Computed values

w-AlN, with the lattice vectors of GaN | DFT (PBEsol) | minimum optical phonon frequency ω_min at the Γ point (imaginary modes negative) 232.3 cm^-1
CuZn2GaS4 (I-42m), +2% uniaxial strain along [001] | r2SCAN meta-GGA | minimum optical phonon frequency ω_min at the Γ point (imaginary modes negative) 88.09 cm^-1 | average high-frequency dielectric constant 6.315 | direction-averaged n(0) 2.513
BaSrBiCl (P4/mmm, #123) | BLYP | minimum optical phonon frequency ω_min at the Γ point (imaginary modes negative) 12.16 cm^-1
chalcopyrite AgInSe2 | DFT (PBE) | minimum optical phonon frequency ω_min at the Γ point (imaginary modes negative) 29.05 cm^-1
ordered InAl0.5Ga0.5O3 (Imm2, #44) | MACE-MPA-0 (machine-learned potential) | minimum optical phonon frequency ω_min at the Γ point (imaginary modes negative) 48.06 cm^-1
K5AgSe3 (P-62m, #189) | DFT (PBEsol) (remark: doubtful) | minimum optical phonon frequency ω_min at the Γ point (imaginary modes negative) 25.32 cm^-1 | average high-frequency dielectric constant 4.337 | direction-averaged n(0) 2.083
alpha-quartz SiO2, biaxially strained by +2% in the (0001) plane | non-SCC DFTB (tight binding) | minimum optical phonon frequency ω_min at the Γ point (imaginary modes negative) 96.50 cm^-1
WO3 (Pm-3m), -2% uniaxial strain along [110] | DFT (PBE) | minimum optical phonon frequency ω_min at the Γ point (imaginary modes negative) -298.7 cm^-1
InGaSe2 (P-3m1) | PET-OMat-S+D3(BJ) (machine-learned potential) | minimum optical phonon frequency ω_min at the Γ point (imaginary modes negative) 17.91 cm^-1
KLiNb2O6 (R3) | SevenNet-0 (machine-learned potential) | minimum optical phonon frequency ω_min at the Γ point (imaginary modes negative) 41.29 cm^-1
MgS3 (P-421m, #113) | WC | minimum optical phonon frequency ω_min at the Γ point (imaginary modes negative) 47.94 cm^-1
Cs2LiGaBr6 (P4/mmm) | SevenNet-l3i5 (machine-learned potential) | minimum optical phonon frequency ω_min at the Γ point (imaginary modes negative) -97.40 cm^-1
BaCd2P2 (P-3m1) | DFT (PBEsol) | minimum optical phonon frequency ω_min at the Γ point (imaginary modes negative) 67.91 cm^-1
AgInOS (R3m) | BLYP | minimum optical phonon frequency ω_min at the Γ point (imaginary modes negative) 42.66 cm^-1
In2PCl (Pmn21, #31) | MACE-MPA-0 (machine-learned potential) | minimum optical phonon frequency ω_min at the Γ point (imaginary modes negative) 25.91 cm^-1
In5Sb4Bi (R3m, #160) | PET-OMAD-S+D3(BJ) (machine-learned potential) | minimum optical phonon frequency ω_min at the Γ point (imaginary modes negative) 22.45 cm^-1
ordered Ge0.25Si0.75 (P3m1, #156), biaxially strained by +2.4% in the (0001) plane | PET-OMat-S (machine-learned potential) | minimum optical phonon frequency ω_min at the Γ point (imaginary modes negative) 95.70 cm^-1
Ga3Al2BN6 (Cm, #8) | SevenNet-0 (machine-learned potential) | minimum optical phonon frequency ω_min at the Γ point (imaginary modes negative) -180.3 cm^-1
ScYN2 (P4/mmm, #123) | DFT (PBE) | minimum optical phonon frequency ω_min at the Γ point (imaginary modes negative) -145.7 cm^-1
Na3PaF8 (I4/mmm, #139), uniaxial strain ∥ [001]: +1.2% | r2SCAN meta-GGA | minimum optical phonon frequency ω_min at the Γ point (imaginary modes negative) 55.03 cm^-1 | average high-frequency dielectric constant 2.184 | direction-averaged n(0) 1.478 | birefringence Δn (n_e − n_o) -0.010
PtS2 (P-3m1, #164), biaxially strained by +2% in the (0001) plane | PBE+D3(BJ) | minimum optical phonon frequency ω_min at the Γ point (imaginary modes negative) 284.2 cm^-1
YRh3C (Pm-3m), +1.5% uniaxial strain along [111] | DFT-LDA | minimum optical phonon frequency ω_min at the Γ point (imaginary modes negative) 95.11 cm^-1
Zn4Te3Se (P-43m) | PET-OMAD-S (machine-learned potential) | minimum optical phonon frequency ω_min at the Γ point (imaginary modes negative) 53.37 cm^-1
ordered Hf0.5Zr0.5O2 (Pc, #7), biaxially strained by +0.5% in the (010) plane | r2SCAN meta-GGA | minimum optical phonon frequency ω_min at the Γ point (imaginary modes negative) 101.3 cm^-1 | average high-frequency dielectric constant 4.688 | direction-averaged n(0) 2.165